Calculated properties

formula; case; method; remark; result
an O vacancy with added N near the interface of amorphous SiO2 on amorphous InGaZnO4; 2.2 Å into the amorphous InGaZnO4 from interface 2; HSE06; "one site in one model; the glass itself may hold the carrier; the passivant doesn't stay bonded at the defect; includes a wider rearrangement of the stack; an unsure charge correction; this method missed its lab check"; "(+5/+4) charge transition level above the a-InGaZnO4 VBM 1.64 eV; (+4/0) charge transition level above the a-InGaZnO4 VBM 1.91 eV"
Ga vacancy near the a-Al2O3/a-InGaZnO4 heterojunction; in the amorphous InGaZnO4, 2.2 Å away from interface 1; TASK; "one site in one model; includes a wider rearrangement of the stack; the same calculation in HSE06 missed its lab check"; (+1/0) charge transition level above the a-InGaZnO4 VBM 1.25 eV
O vacancy with added S near the amorphous HfO2/amorphous InGaZnO4 interface; in the amorphous HfO2, 0.0 Å away from interface 1; TASK; "one site in one model; the defect moves or rebonds away from this site; includes a wider rearrangement of the stack; the same calculation in HSE06 missed its lab check"; (+6/0) charge transition level above the a-InGaZnO4 VBM 1.46 eV